Calculated properties

[PBEsol] YSc₂GaN₄ in #65: hole eff. mass (directional harmonic avg.) = 0.348 m0, Voigt–Reuss–Hill shear modulus = 113.5 GPa, Young's modulus (Voigt–Reuss–Hill average) = 285.2 GPa, ν (Hill average) = 0.257, longitudinal acoustic velocity (polycrystalline average) = 7.957 km s⁻¹
[BEEF-vdW] Cs₂Cu₂Cl₂IBr in #38 (remark: doubtful): hole eff. mass (directional harmonic avg.) = 2.537 m0
[PBEsol] NaICl in #1: hole eff. mass (directional harmonic avg.) = 0.931 m0, Voigt–Reuss–Hill shear modulus = 4.63 GPa, Young's modulus (Voigt–Reuss–Hill average) = 12.45 GPa, ν (Hill average) = 0.343, longitudinal acoustic velocity (polycrystalline average) = 2.450 km s⁻¹
[PBEsol] BeHg₃S₄ in #215: hole eff. mass (directional harmonic avg.) = 0.870 m0, Voigt–Reuss–Hill shear modulus = 22.97 GPa, Young's modulus (Voigt–Reuss–Hill average) = 61.94 GPa, elastic constant C11 = 86.51 GPa, elastic constant C12 = 58.87 GPa
[r²SCAN] AlIn₃Ge₂S₂ in #5: hole eff. mass (directional harmonic avg.) = 0.598 m0
[rVV10] Zr₃PtS₄Se₂Te₂ in #1 (remark: doubtful: the gap is so narrow that the bands may be inverted): hole eff. mass (directional harmonic avg.) = 0.406 m0
[r2SCAN-L] Cd₄Zn₂Se₅Te in #8: hole eff. mass (directional harmonic avg.) = 0.269 m0
[r2SCAN+D3(BJ)-ATM] Y₂TeSeF₂ in #12: hole eff. mass (directional harmonic avg.) = 0.366 m0, highest Gamma-point phonon wavenumber of the calculated cell = 439.8 1/cm, formation energy referenced to the R3̄m phases of YSeF and YTeF = 9.374 meV atom⁻¹
[MS1] Ca₄SOF₄ in #12 (remark: doubtful): hole eff. mass (directional harmonic avg.) = 1.412 m0
[PBEsol] Te₂As₂S in #166: hole eff. mass (directional harmonic avg.) = 0.289 m0
[PBEsol] LiFeF₄ in #65 (remark: doubtful): hole eff. mass (directional harmonic avg.) = 1.701 m0
[PBEsol] ZnSc₂ZrN₄ in #82: hole eff. mass (directional harmonic avg.) = 1.946 m0, Voigt–Reuss–Hill shear modulus = 44.03 GPa, Young's modulus (Voigt–Reuss–Hill average) = 120.1 GPa, elastic constant C11 = 181.7 GPa, elastic constant C12 = 133.5 GPa
[PBEsol] LaLuV₂O₈ in #119 (remark: doubtful): hole eff. mass (directional harmonic avg.) = 1.568 m0
[PBEsol] Ba₃STe₂ in #139: hole eff. mass (directional harmonic avg.) = 0.364 m0, Voigt–Reuss–Hill shear modulus = 19.71 GPa, Young's modulus (Voigt–Reuss–Hill average) = 49.78 GPa, elastic constant C11 = 59.06 GPa, elastic constant C12 = 33.35 GPa
[LDA] Mg₂Ga₃AlO₈ in #160: hole eff. mass (directional harmonic avg.) = 1.413 m0
[PBEsol] Al₂TaAsO₈ in #65: hole eff. mass (directional harmonic avg.) = 1.614 m0, Voigt–Reuss–Hill shear modulus = 132.4 GPa, Young's modulus (Voigt–Reuss–Hill average) = 332.0 GPa, ν (Hill average) = 0.253, longitudinal acoustic velocity (polycrystalline average) = 8.004 km s⁻¹